Simulation summary

| Crystal | Symmetry | Theory | Direction-averaged hole mass [m_e] | DOS effective mass of electrons m_de [m_e] | Lightest principal electron mass [m_e] | Maximum directional electron effective mass [m_e] | Vertical energy gap from the conduction band edge to the next band up [eV] | DOS effective mass m_d* for holes [m_e] |
|---|---|---|---|---|---|---|---|---|
| WMoTe4 | P-6m2 | a calculation of effective masses (r2SCAN on HSE06+D3's structure, without spin-orbit coupling) | 0.76 | 1.69 | 0.50 | 0.54 | 0.68 | 1.32 |